DFT results

According to HSE06 on r2SCAN geometries, tellurium impurity on a silicon site at a pure-edge Lomer dislocation in Si [Fd-3m] (Burgers vector 1/2⟨110⟩, line along ⟨110⟩, glide plane (001), core structure: 5/7 ring, one defect per 15.4 Å of line) (remark: the same calculation in r2SCAN missed its lab check; the crystal between the cell's cores is strongly sheared) has a binding energy to the dislocation (positive = attractive) for a mid-gap Fermi level, charge state +1 at the core and +2 in the bulk of 0.88 eV, a defect–dislocation binding energy for q = +1, positive for attraction of 1.07 eV and a defect–dislocation binding energy for q = 0, positive for attraction of 1.45 eV.
At the HSE06 on r2SCAN geometries level, interstitial H at the threading mixed (a+c) dislocation in GaN [P6_3mc] (1/3⟨11-23⟩ dislocation on (1-100), line parallel to [0001], energetically preferred core among those found, defect–defect distance along the line 10.4 Å) (remark: the same calculation in r2SCAN missed its lab check in Si; may not be converged with the cell's size) shows a defect–dislocation binding energy for q = +1, positive for attraction of 2.39 eV and a defect–dislocation binding energy for q = -1, positive for attraction of 3.64 eV.
According to dielectric-dependent r2SCAN hybrid on r2SCAN geometries, H interstitial at the C-core 90° basal Shockley partial dislocation in SiC [P6_3mc] (4H polytype, Burgers vector 1/3⟨1-100⟩, line along ⟨11-20⟩, glide plane (0001), core structure: glide set, with the single-period reconstruction, one defect per 12.3 Å of line) (remark: the same calculation in r2SCAN missed its lab check in Si; the clean core has a lower form, which was corrected for) has a binding energy to the dislocation (positive = attractive) for a mid-gap Fermi level, charge state 0 at the core and +1 in the bulk of 2.28 eV.
At the r2SCAN level, interstitial Zn at the As core of the 90° Shockley partial in GaAs [F-43m] (Burgers vector 1/6⟨112⟩, line along ⟨110⟩, glide plane (111), core structure: glide set, with the double-period reconstruction, one defect per 16.0 Å of line) (remark: this method missed its lab check in Si; the core shifts or is rebuilt, so it depends on the defects' spacing) shows a defect–dislocation binding energy for q = 0, positive for attraction of 1.69 eV.
According to r2SCAN on PBEsol geometries, Ir_W at the 1/2⟨111⟩ edge dislocation in W [Im-3m] (1/2⟨111⟩(110) slip system, dislocation line along ⟨112⟩, one defect every 7.7 Å along the dislocation) (remark: this method missed its lab check) has a binding energy to the dislocation (positive = attractive) of 1.62 eV.
According to r2SCAN on PBEsol geometries, Mn_Mo at the 1/2⟨111⟩ edge dislocation in Mo [Im-3m] (1/2⟨111⟩(110) slip system, dislocation line along ⟨112⟩, one defect every 7.7 Å along the dislocation) (remark: this method missed its lab check in other metals; relaxed with another moment than this method's) has a binding energy to the dislocation (positive = attractive) of 0.62 eV.
At the RPBE on PBEsol geometries level, Pt replacing Ru at the 1/3⟨11-20⟩(0001) edge dislocation in Ru [P6_3/mmc] (slip vector 1/3⟨11-20⟩, slip plane (0001), line sense along ⟨1-100⟩, linear defect density 1 per 9.3 Å) (remark: the same calculation in r2SCAN missed its lab check in other metals) shows a binding energy to the dislocation (positive = attractive) of 0.66 eV.